Q: What does DFT-PBE give for the (10-10) surface of Ag2In3 (space group P-3m1) (12.4 Å film)?
A: The WF is 4.04 eV.

Q: What does vdW-DF give for a (11-20)-oriented rhombohedral HfZrCN surface (space group R3m, No. 160) (6.5-Å-thick slab)?
A: The WF is 3.03 eV.

Task: estimate the DFT-PBEsol result for the (010) facet of monoclinic sodium lithium rhodium oxide (Na₂LiRh₃O₆) (space group C2/m, No. 12) (14.1-Å-thick slab).
Answer: WF 3.65 eV

Q: What does PBE+SOC give for a sheet of HfTiSe4?
A: The WF is 5.31 eV.

Task: estimate the DFT (LDA) result for a (100)-oriented tetragonal Ni-Mn-Ga compound Ni₂MnGa surface (space group I4/mmm, No. 139) (7.5-Å-thick slab).
Answer: WF 4.52 eV

Task: estimate the DFT-PBE result for the (010) surface of ZrTiSi2 (space group Pmn21) (13.5 Å film).
Answer: WF 2.61 eV

Q: What does DFT-PBE give for a sheet of monoclinic HfZrSe₂Te₂ (space group C2/m, No. 12) (2-layer stack)?
A: The WF is 4.87 eV.

Task: estimate the DFT-PBEsol result for the (11-20) facet of hexagonal hafnium zirconium nitride (HfZr₃N₄) (space group P-6m2, No. 187) (6.3-Å-thick slab).
Answer: WF 3.82 eV